DFT results

HSE06 ΔSCF on r²SCAN geometries run on HfZrO4 [Pc], hafnium-site scandium adjacent to zirconium-site yttrium, polar orthorhombic phase, Hf and Zr in alternate (001) planes, charge 0, atom: Y with 7 O at 2.19 to 2.36 Å, part of the defect (remark: such values missed their lab check, which had only other elements) finished: Y 3d core-level shift with respect to Y_Hf in the -1 charge state = 0.35 eV
PBEsol ΔSCF on r²SCAN geometries run on hexagonal La2O3 [P-3m1], Y on La's site next to a vacancy of La, charge -3, atom: Y with 5 O at 2.19 to 2.50 Å, part of the defect (remark: such values missed their lab check, which had only other elements) finished: Y 3d core-level shift with respect to Y_La in the 0 charge state = -0.52 eV
r²SCAN ΔSCF run on m-ZrO2, zirconium-site germanium adjacent to zirconium-site yttrium, charge -1, atom: Y with 7 O at 2.17 to 2.40 Å, part of the defect (remark: such values missed their lab check, which had only other elements) finished: Y 3d core-level shift with respect to Y_Zr in the -1 charge state = 0.30 eV, initial-state term of ΔEB(Y 3d) (reference: Y on the Zr site, defect charge -1) = 0.31 eV, final-state component of the Y 3d CLS (vs. Y_Zr with q = -1) = -0.01 eV